Simulation summary

r2SCAN predicts that neutral H in an interstitial position in orthorhombic MgRuNiGa (Pmmm) (32-atom simulation cell) has a DOS near EF (about ±0.4 eV) of 0.440 states/eV per atom.
LDA gives a Br substitutional on O (5-fold site) in trigonal Ba4Ir2O9 (P-3m1) (1 in every 18 substituted) a DOS near EF (about ±0.4 eV) of 0.553 states/eV per atom, a spin polarization around the Fermi energy of -12.15 %, a total magnetic moment per cell of 5.586 Bohr magnetons and a largest single-site spin moment (m_max) of 0.866 Bohr magnetons.
rev-vdW-DF2 gives a neutral vacant Pt site (11-fold site) in tetragonal Pt5SnP (P4/mmm) (28-atom simulation cell) a DOS near EF (about ±0.4 eV) of 0.373 states/eV per atom.
HSE06 predicts that the (100) surface of Rh2Sb (Pnma) (5.7 Å film) has a DOS near EF (about ±0.4 eV) of 0.650 states/eV per atom.